DFT results

formula; symmetry; system; theory; remark; result
GeBi2Te4; R-3m, #166; isolated sheet, 1-layer slab; r²SCAN+rVV10; -; "mean nearest-neighbor separation 3.024 Å; vertical distance between the top and bottom atoms 11.02 Å; a 4.323 Å"
InAlAsSb; R3m; (11-20) surface, 4.4 Å film; DFT-PBE; -; "mean nearest-neighbor separation 2.557 Å; separation of the film's two opposite outermost atomic planes 3.208 Å; minimum nearest-neighbour distance 2.427 Å"
Ca3Hg2; -; (100) slab, thickness ≈ 8 Å, Tl substituted for the outermost Hg; DFT-PBEsol; -; "mean nearest-neighbor separation 3.137 Å; vertical distance between the top and bottom atoms 6.735 Å; minimum distance d_min from a substitution site to any atom in the rest of the slab 3.138 Å"
Sn2SSe3; P-3m1, #164; isolated sheet, 1-layer slab; PBE+D3(BJ); -; "mean nearest-neighbor separation 2.668 Å; vertical distance between the top and bottom atoms 3.227 Å; a 7.561 Å"
(010)-oriented SnGeSb2Te5 surface; Cm, #8; film 9.3 angstroms in thickness; DFT-r2SCAN; -; "mean nearest-neighbor separation 2.850 Å; separation of the film's two opposite outermost atomic planes 6.732 Å; minimum nearest-neighbour distance 2.664 Å"
(110)-oriented RuGe surface; Pm-3m, #221; film 17.2 angstroms in thickness; DFT-PBE; -; "mean nearest-neighbor separation 2.581 Å; separation of the film's two opposite outermost atomic planes 15.22 Å; minimum nearest-neighbour distance 2.510 Å"
(110)-oriented alpha-MoSi2 surface; I4/mmm, #139; film 11.4 angstroms in thickness; DFT-PBE; -; "mean nearest-neighbor separation 2.560 Å; separation of the film's two opposite outermost atomic planes 9.096 Å; minimum nearest-neighbour distance 2.523 Å"
3R-MoS2; R3m, #160; isolated sheet, 1-layer slab; rVV10; -; "mean nearest-neighbor separation 2.435 Å; vertical distance between the top and bottom atoms 3.155 Å; a 3.211 Å"
(110)-oriented sphalerite-type CdTe surface; -; film 9.3 angstroms in thickness; DFT-PBE; -; "mean nearest-neighbor separation 2.804 Å; separation of the film's two opposite outermost atomic planes 7.466 Å; minimum nearest-neighbour distance 2.798 Å"
HfSbCl; P3m1, #156; isolated sheet, 3-layer-thick film; PBE+D3(BJ); -; "mean nearest-neighbor separation 2.735 Å; vertical distance between the top and bottom atoms 19.30 Å; average interlayer spacing 7.568 Å"
(11-20)-oriented SrGeTeS6 surface; P312, #149; film 9.5 angstroms in thickness; DFT-PBE; doubtful: the cells may differ in a second way, such as a distortion that only some of them made, so their differences needn't come from the stated change; "mean nearest-neighbor separation 2.336 Å; separation of the film's two opposite outermost atomic planes 9.362 Å; minimum nearest-neighbour distance 2.009 Å"
(010)-oriented Al6As3SbP2 surface; Cm, #8; film 18.1 angstroms in thickness; DFT-PBEsol; -; "mean nearest-neighbor separation 2.413 Å; separation of the film's two opposite outermost atomic planes 16.70 Å; minimum nearest-neighbour distance 2.330 Å"